First-principles data

tetragonal zircon BiVO₄ [I4₁/amd], (100) surface, film 7.3 angstroms in thickness by rev-vdW-DF2 → electron affinity χ 4.47 eV
Cl1 Fe1 Mo1 O4 [P4/nmm], freestanding sheet, 2-layer slab by HSE03 (remark: not the ground state) → electron affinity χ 6.43 eV
AgSbGa2S5, sheet by HSE (remark: doubtful) → electron affinity χ 4.07 eV
ordered In₀.₆Al₀.₄Sb [I4̄m2], (100) surface, film 9.0 angstroms in thickness by HSE12s → electron affinity χ 3.82 eV
Pb1 S1 Se1 Sn1 [Cm], (010) surface, film 10.6 angstroms in thickness by DFT-LDA → electron affinity χ 4.11 eV
Bi2 S3 [R3̄c], (0001) surface, film 9.3 angstroms in thickness by r²SCAN → electron affinity χ 3.52 eV
Ca1 Ge1 O6 Se1 [P312], (112̄0) surface, film 9.8 angstroms in thickness by rVV10 → electron affinity χ 5.04 eV
Ge2 Mg1 O6 Sn1 [C2/c], (001) surface, film 5.4 angstroms in thickness by r2SCAN+rVV10 → electron affinity χ 2.66 eV